Crystal & Symmetry & Case & Functional & Result & experimental value \\
\hline
Lu5W2N5 & I4/mmm & - & r2SCAN & theoretical density 13.16 g/cm^3; signed distance to the hull of all other phases (positive above) 87 meV per atom; cohesive energy 6.76 eV atom⁻¹; electronic DOS g(E_F) 0.16 per eV per atom & - \\
Ni₁₆EuBa₁₅O₃₂ & Pmm2, orthorhombic & - & r2SCAN+U & theoretical density 6.11 g/cm^3; signed distance to the hull of all other phases (positive above) 46 meV per atom & - \\
Al₆InAg₂₄GdF₄₈ & P1, triclinic & - & r2SCAN & theoretical density 6.16 g/cm^3; signed distance to the hull of all other phases (positive above) 13 meV per atom; cohesive energy 3.96 eV atom⁻¹ & - \\
Zr₉Sc₄S₂₄ & C2/m, monoclinic & - & r2SCAN+rVV10 & theoretical density 3.49 g/cm^3; signed distance to the hull of all other phases (positive above) 14 meV per atom; cohesive energy 5.80 eV atom⁻¹ & - \\
MnP-type NiSi & Pnma & - & r2SCAN & theoretical density 6.06 g/cm^3; signed distance to the hull of all other phases (positive above) -29 meV per atom; cohesive energy 5.12 eV atom⁻¹; electronic DOS g(E_F) 0.25 per eV per atom & density 5.92 g/cm³ (orthorhombic, theoretical density) \\
Ag₃LiO₄ & Pm3̄n, cubic & - & r2SCAN & theoretical density 6.59 g/cm^3; cohesive energy 3.19 eV atom⁻¹; electronic DOS g(E_F) 0.368 per eV per atom & - \\
BiNaCs₂Cl₆ & Fm3̄m, cubic & - & r2SCAN+rVV10 & theoretical density 3.78 g/cm^3; signed distance to the hull of all other phases (positive above) -12 meV per atom; cohesive energy 3.25 eV atom⁻¹ & - \\
Be₇HgTe₈ & Cm, monoclinic & - & r2SCAN+rVV10 & theoretical density 5.57 g/cm^3; signed distance to the hull of all other phases (positive above) 41 meV per atom; cohesive energy 3.37 eV atom⁻¹ & - \\
alpha-TeO₂ & - & - & r2SCAN & theoretical density 5.86 g/cm^3; signed distance to the hull of all other phases (positive above) -63 meV per atom; cohesive energy 3.71 eV atom⁻¹ & density 5990 kg/m³ (tetragonal 422), cohesive energy 241.8 kcal/mol \\
Sc₂₄K₁₃S₄₀ & R3̄m, rhombohedral & - & r2SCAN+rVV10 & theoretical density 2.77 g/cm^3; signed distance to the hull of all other phases (positive above) 32 meV per atom; cohesive energy 5.15 eV atom⁻¹; electronic DOS g(E_F) 0.22 per eV per atom & - \\
HfNTe & P4/nmm, tetragonal & - & revTPSS & theoretical density 9.01 g/cm^3; electronic DOS g(E_F) 0.47 per eV per atom & - \\
RbGaSe3 & P21/c & - & r2SCAN+rVV10 & theoretical density 4.30 g/cm^3; signed distance to the hull of all other phases (positive above) 29 meV per atom; cohesive energy 3.28 eV atom⁻¹ & - \\
InCaN & P6₃mc, hexagonal & - & r2SCAN & theoretical density 5.05 g/cm^3; cohesive energy 3.75 eV atom⁻¹ & - \\
Mg2Cd14TeS15 & P4/mmm & - & r2SCAN & theoretical density 5.64 g/cm^3; signed distance to the hull of all other phases (positive above) 103 meV per atom; cohesive energy 2.83 eV atom⁻¹ & - \\
Cd₁₆Te & P3, trigonal & without spin polarization & r2SCAN+rVV10 & theoretical density 7.90 g/cm^3; cohesive energy 1.40 eV atom⁻¹; electronic DOS g(E_F) 0.227 per eV per atom & - \\
Cd7(BO3)4 & P21/c & - & r2SCAN & theoretical density 5.79 g/cm^3; signed distance to the hull of all other phases (positive above) 31 meV per atom; cohesive energy 4.69 eV atom⁻¹ & - \\